First-principles data

compound, symmetry, system, functional, result
Ag3 F1 Se3 Te1, "R3m, No. 160", -, HSE06, volume 27.4 Å³/atom
Pb1 Se1 Sn4 Te4, "I4/mmm, No. 139", "(100)-oriented surface, 8.8 Å film", LAK, CBM depth below vacuum 3.80 eV
Sb2Se2Te, R-3m, "Lu substituting for Sb, 1 in 14", rVV10, ΔE_sub -3.22 eV
Ni-Al compound Ni7Al3, "C2/m, No. 12", "(010)-oriented surface, 5.4 Å film", r²SCAN+rVV10, work function Φ 4.81 eV
Ca2Ag2Zn, C2/m, -, HSE06, calculated band gap 0.00 eV
Br2 Cl4 Tl2 W1, "C2/m, No. 12", "neutral V_Tl defect, 36-atom cell", r2SCAN, mean density of states in a window of roughly ±0.4 eV centred on E_F 0.806 states/eV per atom
Ca-Sn-Bi compound CaSn2Bi2, "P21/m, No. 11", -, r2SCAN, calculated band gap 0.00 eV
Br6 Ge1 Sb1 Tl1, "P312, No. 149", "neutral Br_i defect, 27-atom cell", r2SCAN, calculated maximum gap around the Fermi energy 2.463 eV; calculated E_LUMO − E_HOMO 0.000 eV